Calculated properties

Hg2TeS (space group P1), +2.4% uniaxial strain along [100] by PBEsol => longest Hg bond length in the first coordination shell 3.166 angstrom, ⟨ε_⊥⟩ -0.567 %
Pb2Sn3HgTe6 (space group C2/m, #12), -1.6% uniaxial strain along [010] by r²SCAN => longest Hg bond length in the first coordination shell 3.304 angstrom, ⟨ε_⊥⟩ 0.562 %